Simulation summary

DFT (PBEsol) run on Cu1 In1 Se2 (C2/m) finished: mass per unit volume = 6.907 g cm⁻³, ⟨dNN⟩ = 2.543 angstrom, unit-cell parameter a = 13.40 angstrom, unit-cell edge length b = 7.681 angstrom, lattice parameter c = 7.651 angstrom, β angle of the conventional unit cell = 124.8 °; vs experiment: Cu1 In1 Se2 (chalcopyrite, I-42d): density 5.89 g/cm³
r2SCAN meta-GGA run on Ti2ZrSiGe5 (C2) finished: mass per unit volume = 6.530 g cm⁻³, ⟨dNN⟩ = 2.675 angstrom, unit-cell parameter a = 4.999 angstrom, unit-cell edge length b = 8.593 angstrom, lattice parameter c = 6.846 angstrom, β angle of the conventional unit cell = 90.10 °
r2SCAN meta-GGA run on Al3 Fe2 Ga1 (Fd-3m) finished: mass per unit volume = 5.484 g cm⁻³, ⟨dNN⟩ = 2.432 angstrom, unit-cell parameter a = 10.83 angstrom, average nearest-neighbor distance at the 12-coordinate Ga site = 2.549 angstrom
DFT (PBEsol) run on LiMgAl4 (F-43m) finished: mass per unit volume = 2.092 g cm⁻³, ⟨dNN⟩ = 2.845 angstrom, unit-cell parameter a = 7.617 angstrom, average nearest-neighbor distance at the 16-coordinate Li site = 3.193 angstrom
r2SCAN meta-GGA run on Al3 Ru5 (Cmmm) (remark: not the ground state) finished: mass per unit volume = 8.966 g cm⁻³, ⟨dNN⟩ = 2.599 angstrom, unit-cell parameter a = 5.998 angstrom, unit-cell edge length b = 8.494 angstrom, lattice parameter c = 4.263 angstrom, d_avg (Ru site to first-shell neighbours) = 2.745 angstrom
r2SCAN meta-GGA run on Mg4 P3 Rb1 (R-3m) finished: mass per unit volume = 2.385 g cm⁻³, ⟨dNN⟩ = 2.639 angstrom, unit-cell parameter a = 4.282 angstrom, lattice parameter c = 36.26 angstrom, d_avg (Mg site to first-shell neighbours) = 2.585 angstrom
r2SCAN meta-GGA run on Al7 Cd1 (Fm-3m) finished: mass per unit volume = 3.738 g cm⁻³, ⟨dNN⟩ = 2.871 angstrom, unit-cell parameter a = 8.120 angstrom, average nearest-neighbor distance at the 12-coordinate Al site = 2.871 angstrom
DFT (PBEsol) run on Mn3 Pd11 (C2/m) finished: mass per unit volume = 10.98 g cm⁻³, ⟨dNN⟩ = 2.711 angstrom, unit-cell parameter a = 8.589 angstrom, unit-cell edge length b = 3.900 angstrom, lattice parameter c = 12.19 angstrom, β angle of the conventional unit cell = 98.36 °
r2SCAN meta-GGA run on In1 N1 V3 (Cmcm) finished: mass per unit volume = 6.938 g cm⁻³, ⟨dNN⟩ = 2.140 angstrom, unit-cell parameter a = 3.054 angstrom, unit-cell edge length b = 11.22 angstrom, lattice parameter c = 7.870 angstrom, average nearest-neighbor distance at the 8-coordinate In site = 2.813 angstrom
r2SCAN meta-GGA run on Cd1 Hg3 In4 La4 Mg4 (P-43m) finished: mass per unit volume = 7.229 g cm⁻³, ⟨dNN⟩ = 3.227 angstrom, unit-cell parameter a = 7.486 angstrom, average nearest-neighbor distance at the 8-coordinate Hg site = 3.238 angstrom
r2SCAN meta-GGA run on Au2 O4 Zn1 (I41/a) finished: mass per unit volume = 10.34 g cm⁻³, ⟨dNN⟩ = 2.021 angstrom, unit-cell parameter a = 5.672 angstrom, lattice parameter c = 10.45 angstrom, average nearest-neighbor distance at the 4-coordinate Au site = 2.018 angstrom
HSE06 hybrid DFT run on AgAl3P2Se2 (P-4m2) finished: mass per unit volume = 3.762 g cm⁻³, ⟨dNN⟩ = 2.417 angstrom, unit-cell parameter a = 3.899 angstrom, lattice parameter c = 11.87 angstrom, average nearest-neighbor distance at the 4-coordinate P site = 2.374 angstrom
rev-vdW-DF2 run on Nb2 Se4 Te2 V1 (P3m1) finished: mass per unit volume = 6.304 g cm⁻³, ⟨dNN⟩ = 2.639 angstrom, unit-cell parameter a = 3.484 angstrom, lattice parameter c = 20.25 angstrom, average nearest-neighbor distance at the 6-coordinate Nb site = 2.615 angstrom
DFT (PBEsol) run on Ge2 Pb1 S1 Se2 (P3m1) finished: mass per unit volume = 6.559 g cm⁻³, ⟨dNN⟩ = 2.755 angstrom, unit-cell parameter a = 3.987 angstrom, lattice parameter c = 19.96 angstrom, average nearest-neighbor distance at the 6-coordinate Pb site = 3.005 angstrom
DFT (PBEsol) run on Co5 Cu2 Ti7 (P4/mmm) finished: mass per unit volume = 6.917 g cm⁻³, ⟨dNN⟩ = 2.550 angstrom, unit-cell parameter a = 2.954 angstrom, lattice parameter c = 20.82 angstrom, d_avg (Ti site to first-shell neighbours) = 2.664 angstrom
r2SCAN meta-GGA run on Cu3 Na3 Ni1 O6 Zn2 (P31m) finished: mass per unit volume = 5.086 g cm⁻³, ⟨dNN⟩ = 2.019 angstrom, unit-cell parameter a = 5.507 angstrom, lattice parameter c = 6.776 angstrom, average nearest-neighbor distance at the 3-coordinate Cu site = 1.991 angstrom
HSE06 hybrid DFT run on Ag4 Cd2 Ge1 Se4 Si1 Te4 (C2) finished: mass per unit volume = 5.622 g cm⁻³, ⟨dNN⟩ = 2.529 angstrom, unit-cell parameter a = 8.898 angstrom, unit-cell edge length b = 11.87 angstrom, lattice parameter c = 8.859 angstrom, β angle of the conventional unit cell = 90.88 °
r2SCAN meta-GGA run on La5 O12 V2 (C2/m), antiferromagnetic order between adjacent (110) planes finished: mass per unit volume = 5.759 g cm⁻³, ⟨dNN⟩ = 2.102 angstrom
HSE06+D3 run on As2 B3 In1 N2 (Pmm2) finished: mass per unit volume = 4.343 g cm⁻³, ⟨dNN⟩ = 1.756 angstrom, unit-cell parameter a = 3.170 angstrom, unit-cell edge length b = 6.969 angstrom, lattice parameter c = 5.628 angstrom, average nearest-neighbor distance at the 3-coordinate In site = 2.094 angstrom
r2SCAN+D3(BJ) run on Se4 Sn1 Zr1 (P2/m) finished: mass per unit volume = 5.582 g cm⁻³, ⟨dNN⟩ = 2.688 angstrom, unit-cell parameter a = 6.161 angstrom, unit-cell edge length b = 3.796 angstrom, lattice parameter c = 6.692 angstrom, β angle of the conventional unit cell = 91.85 °
r2SCAN meta-GGA run on Al1 B4 N5 (Imm2) finished: mass per unit volume = 3.470 g cm⁻³, ⟨dNN⟩ = 1.593 angstrom, unit-cell parameter a = 2.657 angstrom, unit-cell edge length b = 13.40 angstrom, lattice parameter c = 3.770 angstrom, average nearest-neighbor distance at the 4-coordinate Al site = 1.806 angstrom
r2SCAN+D3(BJ) run on S2 Se2 Ta1 W1 (Pm) finished: mass per unit volume = 8.110 g cm⁻³, ⟨dNN⟩ = 2.472 angstrom, unit-cell parameter a = 5.738 angstrom, unit-cell edge length b = 3.305 angstrom, lattice parameter c = 12.67 angstrom, β angle of the conventional unit cell = 90.50 °
r2SCAN meta-GGA run on Cr1 Os1 Ta2 (P4/mmm) finished: mass per unit volume = 16.43 g cm⁻³, ⟨dNN⟩ = 2.688 angstrom, unit-cell parameter a = 3.118 angstrom, lattice parameter c = 6.282 angstrom, average nearest-neighbor distance at the 8-coordinate Os site = 2.746 angstrom
r2SCAN meta-GGA run on Cd1 Hg3 S4 (P-43m), biaxial ε∥ = -3%, (110) plane finished: mass per unit volume = 6.925 g cm⁻³, ⟨dNN⟩ = 2.531 angstrom, minimum distance from Hg to its nearest neighbors = 2.531 angstrom, distance from mercury to the furthest atom in its first coordination sphere = 2.572 angstrom, strain along the (110) plane normal = 3.291 %
r2SCAN meta-GGA run on Ag3 Pd5 (Cm) finished: mass per unit volume = 11.29 g cm⁻³, ⟨dNN⟩ = 2.785 angstrom, unit-cell parameter a = 19.07 angstrom, unit-cell edge length b = 2.790 angstrom, lattice parameter c = 4.887 angstrom, β angle of the conventional unit cell = 104.6 °
DFT (PBEsol) run on Hg1 Pb3 Te4 (P1), P1 ordering, 46% unlike pairs finished: mass per unit volume = 8.459 g cm⁻³, ⟨dNN⟩ = 3.005 angstrom, unit-cell parameter a = 7.849 angstrom, unit-cell edge length b = 8.947 angstrom, lattice parameter c = 9.025 angstrom
DFT (PBEsol) run on FeRh2Al3 (P4/mmm) finished: mass per unit volume = 7.560 g cm⁻³, ⟨dNN⟩ = 2.510 angstrom, unit-cell parameter a = 2.924 angstrom, lattice parameter c = 8.803 angstrom, average nearest-neighbor distance at the 14-coordinate Rh site = 2.726 angstrom
r2SCAN meta-GGA run on MgPd4Cu4 (I4/mmm) finished: mass per unit volume = 9.562 g cm⁻³, ⟨dNN⟩ = 2.599 angstrom, unit-cell parameter a = 7.973 angstrom, lattice parameter c = 3.848 angstrom, average nearest-neighbor distance at the 12-coordinate Cu site = 2.665 angstrom
r2SCAN meta-GGA run on Pt2NiIrAl6 (P3m1) finished: mass per unit volume = 8.708 g cm⁻³, ⟨dNN⟩ = 2.493 angstrom, unit-cell parameter a = 4.148 angstrom, lattice parameter c = 10.28 angstrom, average nearest-neighbor distance at the 11-coordinate Ir site = 2.621 angstrom
r2SCAN meta-GGA run on Cl6 Fe1 In2 Pb1 (R-3) finished: mass per unit volume = 4.152 g cm⁻³, ⟨dNN⟩ = 2.649 angstrom, unit-cell parameter a = 7.578 angstrom, lattice parameter c = 17.02 angstrom, average nearest-neighbor distance at the 6-coordinate Fe site = 2.466 angstrom
r2SCAN meta-GGA run on Al3 Mo2 (I4/mmm) finished: mass per unit volume = 5.937 g cm⁻³, ⟨dNN⟩ = 2.632 angstrom, unit-cell parameter a = 3.327 angstrom, lattice parameter c = 13.79 angstrom, average nearest-neighbor distance at the 8-coordinate Mo site = 2.687 angstrom
r2SCAN meta-GGA run on ScAgIn2 (P4/mmm), P4/mmm order with 67% unlike pairs finished: mass per unit volume = 7.541 g cm⁻³, ⟨dNN⟩ = 3.087 angstrom